zincblende BeS, -2% [001] uniaxial strain
functional: GGA-PBEsol
volume per atom: 14.0 Å^3/atom

LiTiRhPb [F-43m], +0.5% [001] uniaxial strain
functional: r²SCAN
total energy per atom referenced to zero strain: 0.103 meV atom⁻¹
σ_uniaxial (tensile > 0): 0.412 GPa

LaYRu2Co2B4 [C222], +0.75% [100] uniaxial strain
functional: CHGNet 0.3.0 (machine-learned potential)
lowest optical-branch frequency at the BZ center (negative for an imaginary mode): 41.51 cm⁻¹

BaIrSiO6 [P312]
functional: HSE
volume per atom: 13.7 Å^3/atom

HfRh2Ni [P4/mmm]
functional: HSE
remark: without LO-TO splitting
top zone-centre optical mode: 236 cm⁻¹

AlB2P2Sb [P3m1], at the lattice parameters of GaB2P2Sb
functional: HSE
lowest optical-branch frequency at the BZ center (negative for an imaginary mode): 101.4 cm⁻¹

LaZrNi2Ge2 [P-3m1]
functional: MACE-MPA-0 (machine-learned potential)
K0: 101 GPa

Cr4PdGaS8 [F-43m]
functional: GGA-PBEsol
near-Fermi-level density of states (DOS, window half-width ≈ 0.4 eV): 0.449 states/eV per atom
spin polarisation in the vicinity of the Fermi level: 62.84 %
GH: 14.78 GPa
aggregate Young's modulus Y (VRH): 42.32 GPa
c11: 109.7 GPa
c12: 100.7 GPa

Ti2NbC [C2/m]
functional: r²SCAN
volume per atom: 14.3 Å^3/atom

GeSi3 [Cmcm]
functional: SCAN+rVV10
computed E_gap: 0.66 eV

Hf2CN [Pmma]
functional: HSEsol
computed E_gap: 0.00 eV

In3AlAs4 [P-43m]
functional: GGA-PBEsol
lowest optical-branch frequency at the BZ center (negative for an imaginary mode): 47.66 cm⁻¹
lattice thermal conductivity (κxx + κyy + κzz)/3 at 300 K: 15.24 W/(m·K)
Tr(κL)/3 at 300 K with zero isotopic mass variance: 15.26 W/(m·K)

LiCuInAlTeS3 [P1]
functional: r²SCAN
mh* (harmonic average over directions): 0.665 mₑ
Γ-point frequency of the computational cell's topmost phonon branch: 419.1 cm⁻¹
mixing energy relative to LiCuInAlTe4 and LiCuInAlS4 in the I-4 structure: 30.57 meV atom⁻¹

Ag2GeS2Se [Cmc21]
functional: HSE
computed E_gap: 1.51 eV

LaNiCuGa [R3m], -1.5% [1-100] uniaxial strain
functional: MACE-MPA-0 (machine-learned potential)
volume per atom: 19.0 Å^3/atom

AuAg3 [I4/mmm]
functional: GGA-PBEsol
phonon resistivity ρph perpendicular to c at T = 300 K: 2.204 μΩ·cm
c-axis ρe-ph at 300 K: 2.089 μΩ·cm
electron-phonon coupling constant λ: 0.136
electron MFP at 300 K: 43.57 nm